Simulation summary

Formula & Symmetry & Case & Theory & Remark & Result \\
\hline
neutral hydrolysis of the Si–O bond in the Ga silicate model cluster SiF$_3$-OGa(OH)$_2$(H$_2$O) in water & - & neat H₂O, associative path, 3 added explicit H₂O & PBE0-D3(BJ)/SMD//B3LYP-D4 & this method missed its lab check; includes the metal's uptake of water; the metal may hold too few waters; forms with a further bridge, which can be much lower, were left out & ΔG$_{RC}$ relative to isolated reactants (T = 25 °C) -24.1 kJ mol⁻¹; G(TS1) − G(separated reactants) for Si–O bond formation with H transfer at 25 °C 15.2 kJ mol⁻¹; Gibbs energy change from the separated reactants to the first intermediate (adduct) at 25 °C -3.2 kJ mol⁻¹; TS2 free energy referenced to the free reactants (H-transfer step, T = 25 °C) 7.4 kJ mol⁻¹; relative Gibbs energy of the adduct INT2 (25 °C, separated reactants as zero) -8.2 kJ mol⁻¹; free energy of the third transition state (Si-O bond breaking) with respect to the isolated reactants at 25 °C 18.0 kJ mol⁻¹ \\
amorphous InZnO_x (In/Zn = 1/2) & - & Zn atom (bonded to 4 O; to 5 O without the defect; 2.11 Å from the defect) at an O vacancy with one H 2.5 Å away (charge -1; as H on metal; the missing O was bonded to 1 In and 3 Zn; the metals nearest to the vacant site are In at 1.6 Å, Zn at 1.8 Å, Zn at 1.8 Å, Zn at 2.1 Å and In at 3.4 Å) & r²SCAN & such values missed their lab check; a learned potential made the glass; it may ionize in a larger cell; metals trap two of the electrons, and in HSE06 such forms are almost never as stable as charge +1 & ⁶⁷Zn quadrupole coupling C_Q (eQV_zz/h) -9.5 MHz; η (EFG) 0.57 \\
one S atom on free-standing monolayer 1H-WS2 with one S vacancy in the upper face & - & landed via the lower side & HSE06-D3(BJ) on r2SCAN+rVV10 geometries & - & theoretical Γ-point band gap (80-atom sheet supercell) 1.90 eV \\
Ru at the coincidence interface of Mo(110) with Ti(0001) & - & one solute atom per 1.05 nm², matched at 15:14 surface cells, rotated by 0.4°, Ti strained by 1.4% and -0.6% & r²SCAN & this method missed its lab check; an idealized interface, with no sites tried inside the Ti; the partner has distorted; may depend strongly on the coverage; a lower, rearranged form isn't counted; the host has moments that may be an artifact & Rice-Wang change in work of separation per solute atom, solute on the Mo fracture surface (negative if embrittling) 1.90 eV; change in work of separation per unit area (solute on the Mo fracture surface) 0.29 J m⁻² \\
excess Ru atom in non-crystalline WO$_3$ & - & charge state 0, averaged over the lowest-energy site in each cell & PBEsol on r2SCAN geometries & not checked against measurements; a learned potential made the glass; charge or spin leaves the guest in some cells; the glass settled further in some cells & incorporation energy with respect to bulk Ru 1.95 eV; E$_{sol}$ (ref. free Ru atom) -5.81 eV \\
MoP & No. 187 & vacancy-mediated migration of zirconium, replacing molybdenum, with a molybdenum-site vacancy as its partner & RPBE on r2SCAN geometries & not checked against measurements; a structure wasn't relaxed in its final electronic state; activation energies built on it missed their lab check & activation energy for migration within the (001) plane 3.85 eV; upper bound on the migration barrier for three-dimensional diffusion 5.08 eV; E$_{saddle}$,max (solute hops) − E$_{min}$ (solute–vacancy pair) 2.87 eV \\
[TiO(C$_6$H$_5$NO$_2$)(H$_2$O)$_4$]²⁺ in aqueous solution & - & distorted octahedral, singlet, ligand bound by 1 carboxyl O, protonated at ring N; ligand, in any protonation state: picolinate & ωB97M-V/SMD//B3LYP-D4 with no outer waters & - & ε$_{HOMO}$ -10.757 eV; E$_{LUMO}$ (possibly a diffuse state) -0.727 eV; continuum solvation energy -834.4 kJ mol⁻¹; dipole moment about the center of mass 14.11 D \\
isolated Ti adatom on Pd(111) at an A step (square microfacet) & - & - & transition-state theory on RPBE with PBEsol's prefactor & the same calculation in r2SCAN+rVV10 missed its lab check on barriers; the adatom is metastable, as it's lower once it enters or rearranges the surface; the program warned about an electronic state; the slab's magnetism may be an artefact & step-down hop rate per path at 25 °C 8.3e-08 s⁻¹; step-down hop rate per path at 100 °C 0.00073 s⁻¹; step-down hop rate per path at 250 °C 23 s⁻¹; step-down hop rate per path at 400 °C 7100 s⁻¹ \\